Computed values

Compound; Symmetry; System; Method; Calculated energy gap [eV]
ZrTiNb2N4; P3m1; (11-20) surface, 6.0 Å film; HSE06; 0.00
Ti3Sn; Pmmn; -; vdW-DF-cx; 0.00